DFT results

* O<sub>6</sub>PbRa<sub>2</sub>Th in R-3: r²SCAN hole eff. mass (ab plane) 1.1 mₑ, hole effective mass along c 0.94 mₑ
* Ba<sub>2</sub>F<sub>11</sub>V<sub>2</sub>Y in P3<sub>2</sub>: r2SCAN+U shifted to the HSE06 gap static refractive index n(0) 1.56, ε<sub>∞</sub> 2.43, 589 nm refractive index 1.57, long-wavelength birefringence 0.003, 589 nm birefringence 0.004, Abbe no. 65
* Cl<sub>6</sub>Cs<sub>2</sub>MnRb in I4/mmm: r2SCAN+U+rVV10 Mn–Cl nearest-neighbor distance 2.31 Å, Rb–Cl nearest-neighbor distance 3.02 Å, Cs–Cl nearest-neighbor distance 3.78 Å
* Au<sub>2</sub>Mg<sub>5</sub>Pt in Pbam: r²SCAN real part of the dielectric function at 633 nm -21, absorptive part ε<sub>2</sub> of the complex permittivity for 633 nm light 13
* Y2PdAg in P21/m: r²SCAN resistivity × MFP, worst axis 27.3 ×10⁻¹⁶ Ω m²
* Ag<sub>4</sub>Al<sub>2</sub>Zn<sub>5</sub> in P2/m: r²SCAN ε″ (interband, 3 eV) 11, ε″ (interband, 5 eV) 2.5
* AuEuP in P6<sub>3</sub>/mmc: r²SCAN average QTAIM charge of Eu 1.44 e, average QTAIM charge of Au -0.66 e, average QTAIM charge of P -0.78 e
* KMnVTe3 in P21/m: HSE theoretical band gap 0.29 eV
* Mg<sub>2</sub>Pd<sub>5</sub>Si<sub>3</sub> in Cmc2<sub>1</sub>: r²SCAN formation energy per atom -0.62 eV per atom
* Sc<sub>2</sub>YZr in C2/m: r²SCAN 4d-projected local density of states at the Fermi level per eV per yttrium atom 0.97, 3d-projected local density of states at the Fermi level per eV per scandium atom 0.86, 4d-projected local density of states at the Fermi level per eV per zirconium atom 0.87
* Rh<sub>4</sub>Sn<sub>2</sub>Sr in P4<sub>2</sub>/mnm: r²SCAN 4d-projected local density of states at the Fermi level per eV per strontium atom 0.17, 4d-projected local density of states at the Fermi level per eV per rhodium atom 0.53, 5s-projected local density of states at the Fermi level per eV per tin atom 0.039, 5p-projected local density of states at the Fermi level per eV per tin atom 0.23
* Ce<sub>2</sub>N<sub>6</sub>Sr<sub>3</sub>U in C2/m: r²SCAN mean atoms-in-molecules (AIM) basin volume for Sr 17.7 Å3, mean atoms-in-molecules (AIM) basin volume for Ce 17.8 Å3, mean atoms-in-molecules (AIM) basin volume for U 16.6 Å3, mean atoms-in-molecules (AIM) basin volume for N 16.5 Å3
* Cu<sub>3</sub>GeO<sub>4</sub> in I-42m: r2SCAN+U theoretical band gap of the insulating spin channel 0.37 eV
* AgAuCl<sub>2</sub>I<sub>2</sub> in C2/c: r2SCAN+rVV10 mean atoms-in-molecules (AIM) basin volume for Ag 21.5 Å3, mean atoms-in-molecules (AIM) basin volume for Au 21.0 Å3, mean atoms-in-molecules (AIM) basin volume for I 38.2 Å3, mean atoms-in-molecules (AIM) basin volume for Cl 28.9 Å3
* CNTaZr in R3m: r²SCAN incompressibility 288 GPa
* NaCa2ReN4 in Pmn21: r²SCAN a-axis hole mass m<sub>h</sub>,a 4.7 mₑ, hole effective mass along c 4.7 mₑ, effective mass of holes in the b direction 9.5 mₑ